First-principles data

When the aqueous cleavage of the Al-O bond of AlF2(H2O)-OAl(OH)2(H2O) (a cluster model of Al2O3) by HF with H3O⁺ (3 further explicit waters, etchant at 1 mol/L, its parts already together, a path on which the metal first binds the new group) is calculated with PBE0-D3(BJ)/SMD//B3LYP-D4 (remark: this method missed its lab check; includes the metal's uptake of water; the metal may hold too few waters; forms with a further bridge, which can be much lower, were left out), the Gibbs energy of the reactant complex relative to the separated reactants (25 °C) is -42.4 kJ/mol, the Gibbs energy of the first transition state relative to the separated reactants (Al-F forms, 25 °C) is -6.9 kJ/mol, the Gibbs energy of the intermediate relative to the separated reactants (with the bond whole and a new group other than water on the metal, 25 °C) is -65.7 kJ/mol, the Gibbs energy of the second transition state relative to the separated reactants (Al-O breaks, 25 °C) is -27.5 kJ/mol and the Gibbs energy of the product complex relative to the separated reactants (25 °C) is -48.2 kJ/mol. We ran DLPNO-CCSD(T)/CBS//B3LYP-D4 plus ωB97M-V/SMD solvation on the Si–N bond-breaking reaction between HCl and Si(NH₂)₂F-NHSiH₃ (silicon nitride in the cluster approximation) under aqueous conditions (microsolvated by 3 additional H2O, c(preassociated etchant) = 1 mol/L, associative path) (remark: this method missed its lab check) and found that its Gibbs energy of the reactant complex relative to the separated reactants (25 °C) is -22.6 kJ/mol, its Gibbs energy of the first transition state relative to the separated reactants (Si-O forms, 25 °C) is 0.8 kJ/mol, its Gibbs energy of the first intermediate relative to the separated reactants (adduct, 25 °C) is -36.0 kJ/mol, its Gibbs energy of the second transition state relative to the separated reactants (H transfer, 25 °C) is 1.2 kJ/mol, its Gibbs energy of the second intermediate relative to the separated reactants (adduct, 25 °C) is -25.9 kJ/mol and its Gibbs energy of the third transition state relative to the separated reactants (H transfer, 25 °C) is -19.7 kJ/mol.